We ran PBEsol on a nanosheet of Ni₂PClBr₂ (uniaxial strain ε_yy = +1.5%, y in-plane and ⊥ shortest lattice vector) and found that its magnetic moment per atom is 0.2 μ_B/atom.

We ran revPBE on Mg3CdZn2Te6 in P3m1 (remark: doubtful: it includes the strain energy of another functional's geometry) and found that its heat of formation is -0.7 eV atom⁻¹.